Computed values

According to r²SCAN+rVV10, the reaction Si-N + HF → Si-F + H-N of one molecule with one Si-N bond in SiN:H (amorphous, H content 20 at.%, model Si44N62H26) (single representative site, r(Si–N) = 1.8 Å, 4 N on the target Si, 3 Si on the leaving N, angles to the bond 113°/140°, before the molecule is introduced) (remark: the glass is a bond-switching model) has a Bader effective charge of the Si being attacked of 3.08 e and a Bader effective charge of the departing N atom of -2.30 e.
According to r²SCAN+rVV10, the reaction Si-O + HF → Si-F + H-O of one molecule with one Si-O bond in methyl-terminated OSG (SiCOH) with Me/Si = 1.0 (Si22C22O33H66 cell) (final state, one site selected for a low TS, site geometry: d(Si–O) = 1.64 Å, ∠Si–O–Si = 137°, neighbors: 2 O + 2 C (attacked Si), 2 Si (leaving O)) (remark: the glass is a bond-switching model) has a Bader effective charge of the Si being attacked of 3.03 e, a Bader effective charge of the departing O atom of -1.49 e, an atoms-in-molecules (AIM) net charge of the molecule's fluorine of -0.86 e and an atoms-in-molecules (AIM) net charge of the transferred hydrogen of 0.67 e.
According to r²SCAN+rVV10, the reaction Si-OH + HCl → Si-Cl + H2O of one molecule with one Si-OH bond in amorphous SiO2 (OH/Si = 1/6, modeled as Si36O75H6) (at one 1.62 Å bond picked for a low transition state, with the attacked Si bonded to 4 O, and the leaving O to 1 H and 1 Si at an angle of 118° to the bond, before the molecule comes) (remark: the glass is a bond-switching model) has a Bader effective charge of the Si being attacked of 3.25 e and a Bader effective charge of the departing O atom of -1.46 e.
According to r²SCAN+rVV10, the reaction Si-O + H2S → Si-SH + H-O of one molecule with one Si-O bond in organosilicate glass (SiCOH) with two methyl groups to three Si (modelled as Si27C18O45H54) (at one 1.63 Å bond picked for a low transition state, with the attacked Si bonded to 3 O and 1 C, and the leaving O to 2 Si at an angle of 140° to the bond, in the product) (remark: the glass is a bond-switching model) has a Bader effective charge of the Si being attacked of 3.01 e, a Bader effective charge of the departing O atom of -1.46 e, an atoms-in-molecules (AIM) net charge of the molecule's sulfur of -0.71 e and an atoms-in-molecules (AIM) net charge of the transferred hydrogen of 0.64 e.